formula & space group & system & functional & remark & result \\
\hline
diamond-cubic germanium & Fd-3m & chromium interstitial migration, path: the lowest for long-range travel, charge +1 & PBEsol & the same calculation in r2SCAN missed its lab check & lowest eigenvalue of the saddle-point elastic dipole tensor relative to the orientation-averaged ground state (positive for lattice expansion) 2.3 eV; intermediate principal value of the saddle-point elastic dipole tensor relative to the orientation-averaged ground state (positive = expansive) 2.9 eV; highest principal value of the activation elastic dipole tensor (saddle point minus orientation-averaged ground state, positive for expansion) 2.9 eV \\
vacant N site near the junction of Si₃N₄ with the (111) surface of Si & - & 2.2 Å into the amorphous Si3N4 from interface 2, at a site bonded to 3 Si & TASK & one site in one model; a metastable level in HSE06; the same calculation in HSE06 missed its lab check & +1/0 CTL with respect to the VBM of Si 0.72 eV \\